DFT results

According to GGA-PBEsol, FeNi2 (Cmcm) has a density of electronic states g(E) within roughly 0.2 eV on either side of the Fermi level of 0.823 states/eV per atom, a spin polarization ratio near the Fermi energy of -63.06 %, a polycrystalline shear modulus in the Voigt-Reuss-Hill approximation of 102.5 GPa, a Hill Young's modulus EH of 265.8 GPa, a max. atomic spin moment ms of 2.676 Bohr magnetons and a Hill-averaged Poisson ratio of 0.296.
According to r²SCAN+SOC, substitutional Ge on the Si site (9-fold site) in Rh6BaSi4 (#187) (on 1 of 12 sublattice sites) (remark: doubtful: it includes the strain energy of another functional's geometry) has a substitution energy of 1.0 eV.
According to HSE, the (11-20) surface of Sc2SbTe (P63/mmc) (10.2 Å film) has a vacuum work function of 3.7 eV.
According to HSE, a (10-11) slab of Sn4AgPd2 (#166) (d_slab = 11.2 Å) has a vacuum work function of 4.3 eV.